Q: What does DD-PBE0 on HSE06 geometries give for the Ge-Zn pair (Ge_Al–Zn_Al) in wurtzite AlN (charge +1, spin 1/2, about C1 symmetry, nucleus: N with 3 Al at 1.85 to 1.89 Å and 1 Zn at 1.95 Å, 3.29 Å from the atom with the most spin)?
A: The a_iso(¹⁴N) is 2.41 MHz, the axial part b of the ¹⁴N hyperfine interaction (A∥ = a_iso + 2b) is 3.60 MHz, the quadrupolar coupling constant CQ for nitrogen-14 is 1.10 MHz and the integrated spin magnetization in the atom's Voronoi volume is 0.067 electrons.